DFT results

According to rev-vdW-DF2, SiHC(CH3)(NCH3)2* → SiC(CH3)(NCH3)2* + H* on the Ni/Si-terminated NiSi(010) surface (lattice parameters b < a < c) (remark: this method missed its lab check; the surface itself rearranges) has an activation barrier relative to the adsorbed reactant of 0.48 eV.
According to RPBE//rev-vdW-DF2, the reaction Rh(MeCp)(chd)* → Rh(MeCp)* + chd* on Rh(211) precovered with 1.7 (MeCp) per nm² (1.78 nm² cell, chd: 1,3-cyclohexadiene) (remark: an adsorbed state may be short-lived; the layer has a lower arrangement that the search missed; DFT didn't follow the whole path; the reactant is unbound in this method, so this means little) has an activation barrier relative to the adsorbed reactant of 2.25 eV.
According to r²SCAN+rVV10//rev-vdW-DF2, the reaction Ir(CH2CHCHCH2)(Cp)* → Ir(CH2CHCHCH2)* + (Cp)* on Ir(211) precovered with 7.7 O per nm² (1.82 nm² cell) (remark: the same calculation in rev-vdW-DF2 missed its lab check on clean surfaces' barriers; the barrier may be too high, as the path starts above the reactants' lowest state; DFT didn't follow the whole path) has an activation barrier relative to the adsorbed reactant of 1.68 eV and an Ea,app (from the gas-phase reactant) of -1.36 eV.
At the r²SCAN+rVV10//rev-vdW-DF2 level, HCOOH* → CHOH* + O* on Ru(0001) precovered with 1.3 dmbd nm⁻² (1.59 nm² cell, dmbd: 2,3-dimethylbutadiene) (remark: the same calculation in rev-vdW-DF2 missed its lab check on clean surfaces' barriers) shows an activation barrier relative to the adsorbed reactant of 0.61 eV.
According to r²SCAN+rVV10//rev-vdW-DF2, the surface reaction CH3C(N)NC_ads → CH2C(N)NC_ads + H_ads on RuAl(110), Al/Ru termination (remark: the same calculation in rev-vdW-DF2 missed its lab check; the slab's lower magnetic state isn't used) has an activation barrier relative to the adsorbed reactant of 0.88 eV.
At the optB88-vdW//rev-vdW-DF2 level, the reaction CH2NH* → CH2N* + H* on Al-terminated D023-ZrAl3(110) (remark: the same calculation in rev-vdW-DF2 missed its lab check) shows an activation barrier relative to the adsorbed reactant of 1.11 eV and an Ea,app (from the gas-phase reactant) of -0.72 eV.